Calculated properties

Q: What does DFT-r2SCAN give for bismuth iridium tungsten oxide (BiIrWO6) in P21/c?
A: The energy of formation is -1.60 eV/atom.

Q: What does DFT-r2SCAN give for TaCo2Ni intermetallic in R-3m?
A: The energy of formation is -0.19 eV/atom.